Crystal  Symmetry  Case  Method  Remark  Result
gas-phase dissociative ionization e⁻ + Hf(NiPr2)(OMe)3 → Hf(OMe)3 + NiPr2⁺ (rearranged) + 2 e⁻  -  -  B2GP-PLYP-D3(BJ)//ωB97X-D3(BJ)  not checked against measurements  thermochemical reaction threshold ΔE(0 K) 8.67 eV
[Sc(C₁₀H₁₂N₂O₈)(H₂O)]⁻(aq)  -  distorted pentagonal bipyramidal, singlet, ligand bound by 2 amine N and 4 carboxyl O; ligand, in any protonation state: ethylenediaminetetraacetate  B3LYP-D4/C-PCM with no outer waters  -  shortest Sc–O(carboxyl) bond length 2.083 Å; longest Sc–O(carboxyl) bond length 2.149 Å; Sc–N(amine) distance 2.421 Å; scandium–water bond length 2.219 Å
the aqueous cleavage of the Si-H bond of SiH-H on an edge of a ten-atom cage cut from silicon and capped with H, as on a (100) face (a cluster model of silicon) by OH⁻ with N(CH3)4⁺  -  3 further explicit waters, etchant at 1 mol/L, its parts already together, associative path  PBE0-D3(BJ)/SMD//B3LYP-D4  this method missed its lab check; in ωB97M-V/SMD it lies below a neighboring minimum, so is no barrier from that side  relative Gibbs energy of the third transition state (hydrogen transfer, 25 °C, separated reactants = 0) 38.5 kJ/mol
ScBr adsorbed on the (010) surface of ScSi with mixed Sc/Si termination (lattice parameters c < a < b)  -  -  RPBE//rev-vdW-DF2  the same calculation in rev-vdW-DF2 missed its lab check  formation energy, ΔE_form, using solid Sc, HBr gas and H₂ gas as references -1.48 eV
interstitial O near the a-Al₂O₃/a-InGa₃Zn₂O₈ interface  -  depth 2.2 Å in a-InGa₃Zn₂O₈ from interface 1, q = +2: 1 Al, 1 In and 1 Zn neighbours, q = -2: 2 Al, 1 Ga and 1 Zn neighbours  HISS  one site in one model; one charge is only metastable; the glass itself may hold the carrier; includes a wider rearrangement of the stack; not converged with the cell's size; its depth differs with its charge; the same calculation in HSE06 missed its lab check  Et − Ev (0/-1), a-InGa₃Zn₂O₈ 3.95 eV
2H-MoS2 (P63/mmc) with V on 3.12% of the Mo sites (5.8×10²⁰ cm⁻³)  -  bulk layered crystal, periodic array of neutral dopants, at the undoped r2SCAN+rVV10 lattice, no spin-orbit coupling  HSE06 on r²SCAN+rVV10 geometries  this method missed its lab check  theoretical band gap change of the undoped host at the same hole concentration in a jellium background -0.048 eV; conductivity effective mass of the undoped host with an equal hole concentration in jellium 0.764 m_e; bare plasma frequency ωp of the pristine host at equal hole density in a uniform neutralising background 1.02 eV
4-atom Co cluster on bare CoSi2(111), ending in a Si-Co-Si trilayer  -  lowest-lying isomer found, unreacted with the support  r²SCAN+rVV10  this method missed its lab check; the flat form isn't level  binding energy per atom relative to isolated adatoms (positive = bound) -0.52 eV; single-atom removal energy, referenced to an isolated adatom on the surface -0.31 eV; average binding energy per atom of the supported cluster, free-atom reference (positive = bound) 5.00 eV; reaction energy for dissociation into adsorbed fragments of 2 and 2 atoms 1.21 eV
monoclinic HfO₂  P2₁/c, no. 14  (W_Hf–V_Hf) defect complex, net magnetization 0 μB (q = 0), 1 μB (q = -1)  HSE06  one charge is never the lowest (negative U)  acceptor level (0/−1) above Ev 1.52 eV; acceptor level (0/−1) below Ec 4.20 eV
zincblende GaP  -  point defect Ir_Ga, net magnetization 3 μB (q = -1), 2 μB (q = -2)  HISS + one-dimensional multiphonon theory with HSE06 coupling  the spin is unsure; from an extrapolated curve; such values missed their lab check badly, and real capture can be far faster  σn(T = 300 K) for direct multiphonon capture of an electron at a defect of charge -1 5.9e-17 cm²
bare hexagonal La₂O₃(0001) after exchange of 1.7 O/nm², each for 2 Cl  -  removal of one surface atom as LaCl3(g), A = 1.20 nm² per surface cell  rev-vdW-DF2//r²SCAN+rVV10  not checked against measurements; an upper bound  lowest-energy removal cost among the sites examined, any ligands taken off the surface 6.68 eV
H:Si₀.₅Ge₀.₅(100)-(2×1) with both atoms of every dimer singly H-terminated  -  C atom (in C4H9O; bonded to 3 H and C; one of 3 alike) of reacted tBuOH (split into C4H9O (on Si) and H (on Ge)), adsorbate coverage of 0.82 per nm²  PBEsol ΔSCF on r²SCAN+rVV10 geometries  one random arrangement of the alloy; other products may be lower  C 1s core ionization energy (relative to the vacuum level of the surface with no adsorbate, calibrated using one experimental peak) 289.47 eV
Ge(111) with every top Ge atom bearing a single H  -  etch step (*Ge)3GeI + HI(g) → (*Ge)2GeI2 + *GeH (HI breaking the Ge-Ge back bond), A = 1.25 nm² per surface cell  RPBE//r²SCAN+rVV10  not checked against measurements  adsorption energy of the unreacted molecule (negative = exothermic) 0.05 eV; reaction energy from the separated reactants to the product, at the best site found 1.24 eV